Computed values

Compound  Symmetry  System  Theory  Density of states within about 0.2 eV of the Fermi energy [states/eV per atom]  Strain energy [meV/atom]  Uniaxial stress (tension positive) [GPa]
tetragonal Mn-Os-Al compound MnOsAl  #129  uniaxial [100] strain of -2%  DFT-HSE06  0.437  5.135  -7.205